Computed values

(101) surface of α-cristobalite SiO2 with 4.9 Q³ silanols/nm², band of the antisymmetric Si-C stretch of CH3 bonded to Si (mixed with the rock of CH3 bonded to Si; skeletal bend at Si bonded to two C, N and O; one mode per cell) at the reacting site after the step O-H* + SiMe3(NC4H8) → O-SiMe2(NC4H8)* + CH4, 1.6 nm² per periodic cell
functional: r2SCAN+rVV10
remark: not checked against measurements; the product may have lower forms
infrared intensity per cell for polarization perpendicular to the surface: 1.8 km/mol